compound	space group	case	method	energy relative to the R-3 order with 67% unlike pairs [meV/atom]
BaGa2GeO6	R3, #146	ordered R3 structure with 67% unlike-atom pairs	PBEsol	3.527